Calculated properties

With SevenNet-0 (machine-learned potential), we obtain for a 2D slab of Bi3Sb3Se5S4 a mixing enthalpy ΔH_mix with respect to BiSbS3 and BiSbSe3 in the same 2D structure of -0.051 meV/atom.

Calculations on a 2D slab of Bi2Sb2Se5S with PBE yield a mixing enthalpy ΔH_mix with respect to BiSbS3 and BiSbSe3 in the same 2D structure of -0.25 meV/atom.

Calculations on a 2D slab of Bi3Sb3Se8S with LAK (remark: doubtful: it includes the strain energy of another functional's geometry) yield a mixing enthalpy ΔH_mix with respect to BiSbS3 and BiSbSe3 in the same 2D structure of -2.353 meV/atom.